Simulation summary

Compound	Space group	System	Functional	Remark	Result	expt.
tetragonal ordered Ta0.5Nb0.5Ga3	P4/mmm, No. 123	-	PET-OMat-S (machine-learned potential)	-	ΔEf -0.23 eV/atom	-
hexagonal BN	-	ε_[11-20] = +0.8%, uniaxial	GW (G0W0 from PBE)	-	calculated bandgap 5.04 eV	unstrained BN (hexagonal, P63/mmc): band gap 6.0 eV
monoclinic PtPd3Ge2Si2	Pm, No. 6	P = 2 GPa	r2SCAN	-	length of lattice vector a 5.651 Å; b-axis length 3.551 Å; c-axis lattice parameter 6.130 Å; crystal density 9.662 g/cc; avg. NN distance rNN 2.445 Å; min. Pt–1NN distance 2.403 Å	-
monoclinic ordered Zr0.5Ti0.5H2	C2/m, No. 12	-	MACE-MPA-0 (machine-learned potential)	doubtful	GH 49.32 GPa; E_Hill 132.7 GPa; second-order elastic constant C11 207.7 GPa; second-order elastic constant C12 103.8 GPa; second-order elastic constant C13 106.9 GPa; second-order elastic constant C33 242.7 GPa	-